Simulation summary

crystal	symmetry	system	theory	remark	result
amorphous In-Zn oxide (In:Zn = 1:2)	-	In atom (bonded to 5 O; 3.85 Å from the defect) at an O vacancy (charge 0; the missing O was bonded to 2 In and 1 Zn; nearest metals Zn at 1.6 Å, In at 1.7 Å, In at 1.8 Å, In at 3.3 Å and Zn at 3.6 Å)	DFT (r2SCAN)	not checked against measurements; a learned potential made the glass; with the core hole its sign may differ	initial-state In 1s binding-energy shift (relative to its element's mean in the defect-free film) 0.23 eV; initial-state In 1s binding-energy shift (relative to the same atom without the defect) 0.02 eV
the gas-phase ion-pair formation e⁻ + ReI5 → ReI4⁺ + I⁻ + e⁻	-	-	CCSD(T)//ωB97X-D3(BJ)	not checked against measurements	thermochemical threshold energy at 0 K 5.75 eV
P-4m2 phase of GaAlAs<sub>2</sub> in which silicon substitutes for 6.25% of the arsenic atoms (1.4×10²¹ dopants per cm³)	-	ordered alloy, periodic array of neutral dopants, at the undoped r2SCAN lattice, no spin-orbit coupling	DFT (r2SCAN)	the same calculation in HSE06 missed its lab check	optical effective mass along c (undoped host with as many holes in rigid bands) 0.510 m_e; optical effective mass perpendicular to c (undoped host with as many holes in rigid bands) 0.510 m_e
adsorbed CH<sub>3</sub>NC(CH<sub>2</sub>)NCH<sub>2</sub> on θ-CuAl<sub>2</sub>(101) with mixed Al/Cu termination	-	-	rev-vdW-DF2	-	net Bader charge on the adsorbate -2.19 e; work function change on adsorption (one adsorbate per 1.41 nm²) -0.53 eV; highest harmonic wavenumber of the adsorbate 3100 cm-1
a-InGaO (In:Ga = 1:5)	-	O atom (bonded to 2 In and 1 Ga at 1.84 to 2.18 Å), defect-free, quenched sample 4	r²SCAN with semicore states	such values missed their lab check; a learned potential made the glass	quadrupole coupling C_Q of ¹⁷O 5.72 MHz
AlAs	-	Al antisite on the As site, net spin 2 μB at charge 0 and 1 μB at charge -1	DFT (r2SCAN)	-	mass-weighted displacement ΔQ between the charge states (0/-1) 2.49 amu^½ Å; largest displacement of an atom between the charge states (0/-1) 0.14 Å
adsorbed SiI<sub>3</sub> on Ni–Si-terminated NiSi(010) (lattice constants ordered b < a < c)	-	-	optB88-vdW//rev-vdW-DF2	the same calculation in rev-vdW-DF2 missed its lab check; an adsorbate has partly split; some starts fell apart, so it may be short-lived	formation energy (against HI(g), SiH4(g) and H2(g)) -4.08 eV
S vacancy near the interface of amorphous Al<sub>2</sub>O<sub>3</sub> on one-layer MoS<sub>2</sub>	-	1.5 Å into the monolayer MoS2 from interface 1, at a site bonded to 3 Mo	HSE06+D3(BJ)	one site in one model; this method missed its lab check	isotropic Mo-95 hyperfine coupling of the atom with the most spin (charge state +1) -32.7 MHz
(21-31) twin in hcp Ru doped with Cr at the boundary	-	one solute atom per 0.93 nm²	DFT-PBEsol	only its sign in r2SCAN was checked against measurements	Rice-Wang change in the work of separation per solute atom (negative if embrittling) (solute left where the cleavage finds it) 0.40 eV
o-HfO<sub>2</sub>	Pca2<sub>1</sub>, #29	C–C complex (C<sub>O</sub>–C<sub>O</sub>), charge 0, at a 4-fold site of O, C1 symmetry	HSE06 at r²SCAN's lattice	-	bond length C-C (at the defect) 1.371 Å
interstitial F in amorphous Ga-Zn oxide (Ga:Zn = 1:5)	-	-	HSE06 (relaxed in HSE06)	a learned potential made the glass; not checked against measurements; a lower hop is often missed; one hop doesn't show how mobile it is	standard deviation over sites of the lowest single-hop barrier (charge -1, F moves to another place) 0.30 eV
Cl-precovered Mo(110) (8.9 Cl per nm²) with adsorbed CH<sub>3</sub>CH<sub>2</sub>I	-	1.12 nm² cell	rev-vdW-DF2	this method missed its lab check on clean surfaces	adsorption energy (negative if bound) -0.32 eV